Computed values

According to DFT (PBEsol), M'-lutetium orthotantalate has a mean distance from Lu to its 8 nearest neighbours of 2.325 Å.